r²SCAN on HSE06 geometries run on α-quartz silicon dioxide (P3221, #154), Sn on the Si site adjacent to B on the Si site, charge 0, spin 1/2, about C1 symmetry, nucleus: Si with 4 O at 1.60 to 1.65 Å, 3.11 Å from the atom with the most spin finished: net spin on the atom (in its Voronoi cell) = -0.003 electrons
DD-r²SCAN run on beta-silicon nitride, interstitial Ag, net spin 0 μB at charge +1 and 1 μB at charge 0 (remark: such values missed their lab check) finished: emission width at 0 K (electron capture at charge +1) = 0.59 eV, emission width at 0 K (hole capture at charge 0) = 0.62 eV